When interstitial P in 3C-SiC (space group F-43m) (charge +1) is calculated with hybrid DFT (HSE06) (remark: from a small supercell, whose images affect the defect strongly), the on-site spring constant k_min of phosphorus in the most compliant direction is 16.6 eV/Å², the on-site IFC of P (intermediate axis) is 25.1 eV/Å² and the on-site force constant of P along the stiffest direction is 28.7 eV/Å².